Computed values

Ru2SrBGe2 in P4/mmm, Ba_Sr, substitution level 1/4 by optB88-vdW -> DOS near EF (about ±0.4 eV) 0.438 states/eV per atom
AlTa in I41/amd, Ga_Al, substitution level 1/18 by DFT-PBEsol -> DOS near EF (about ±0.4 eV) 0.585 states/eV per atom
SrMn2Ge2 in Fmmm by optB86b-vdW -> DOS near EF (about ±0.4 eV) 0.819 states/eV per atom, spin polarization near the Fermi level -16.56 %
W6ZrB7 in P-1, dopants on nearby sites by DFT-HSE06 -> DOS near EF (about ±0.4 eV) 0.298 states/eV per atom
In4Au2TiZr in Cmmm by vdW-DF2 -> DOS near EF (about ±0.4 eV) 0.512 states/eV per atom
In5AuSc in P4/mmm, V_In[0] (12-fold site), 28 atoms per supercell by DFT-HSE06 -> DOS near EF (about ±0.4 eV) 0.348 states/eV per atom
BaPd2Bi3 in R-3m by DFT-HSE06 -> DOS near EF (about ±0.4 eV) 0.306 states/eV per atom
Ti2NbHfO8 in Pmm2, F_O (site 8 of 8), substitution level 1/16 by DFT-PBEsol -> DOS near EF (about ±0.4 eV) 0.333 states/eV per atom
WSi5C6 in P2 by BEEF-vdW -> DOS near EF (about ±0.4 eV) 0.397 states/eV per atom
AlZn3Pd4Sr2 in P-4m2 by DFT-HSE06 -> DOS near EF (about ±0.4 eV) 0.343 states/eV per atom
Pt5NiCu6 in Immm by PBEsol+SOC -> DOS near EF (about ±0.4 eV) 1.149 states/eV per atom
NiPt2Co2Fe11 in Pmm2 by r2SCAN+rVV10 -> DOS near EF (about ±0.4 eV) 0.626 states/eV per atom, spin polarization near the Fermi level -56.87 %, highest spin magnetic moment among all atomic sites 3.149 μ_B
InNbTa in I4mm, Nb_Ta[0], 27 atoms per supercell by DFT-HSE06 -> DOS near EF (about ±0.4 eV) 0.580 states/eV per atom
Mn8NbHf3 in P3m1, Mo_Hf (next to 1 Hf, 12 Mn and 3 Nb), substitution level 1/9 by DFT-r2SCAN (remark: doubtful) -> DOS near EF (about ±0.4 eV) 0.843 states/eV per atom, spin polarization near the Fermi level 3.25 %, net magnetic moment of the simulation cell (spin only) 26.28 μ_B, highest spin magnetic moment among all atomic sites 3.093 μ_B
A15 Ta3Au in Pm-3n, Zr substituting for Au, 1 in 8 by DFT-PBEsol -> DOS near EF (about ±0.4 eV) 1.031 states/eV per atom
W3TaS2Se6 in Pmm2, W_S[0], 24 atoms per supercell by vdW-DF2 -> DOS near EF (about ±0.4 eV) 0.127 states/eV per atom
Hf2Ti2Se7Te, neutral Se vacancy (site 3 of 7) in a sheet, 36-atom cell by DFT-HSE06 -> DOS near EF (about ±0.4 eV) 0.235 states/eV per atom
W4Ni9 in R-3m by DFT-HSE06 -> DOS near EF (about ±0.4 eV) 0.712 states/eV per atom
TaCa5N4F2 in Amm2 by DFT-HSE06 (remark: doubtful: a missing or small moment may come from starting with too little spin, or none) -> DOS near EF (about ±0.4 eV) 0.183 states/eV per atom
Ta2Zr2Se7S in Pm, dopants on nearby sites by r2SCAN+D3(BJ) -> DOS near EF (about ±0.4 eV) 0.361 states/eV per atom
Ta4ZrC3 in P63/mmc by MN12-SX -> DOS near EF (about ±0.4 eV) 0.338 states/eV per atom
Cu2NiCo5 in Pmm2, Fe_Co (next to 8 Co and 4 Cu), substitution level 1/20 by DFT-PBEsol -> DOS near EF (about ±0.4 eV) 1.082 states/eV per atom, spin polarization near the Fermi level -63.25 %, net magnetic moment of the simulation cell (spin only) 34.91 μ_B, highest spin magnetic moment among all atomic sites 2.507 μ_B
Ag3Au3Mg2 in Immm, Hg_Au (14-fold site), substitution level 1/12 by BEEF-vdW -> DOS near EF (about ±0.4 eV) 0.285 states/eV per atom
Y5TeSe5 in P-1, Kr_i[0], 33 atoms per supercell by DFT-PBEsol -> DOS near EF (about ±0.4 eV) 0.335 states/eV per atom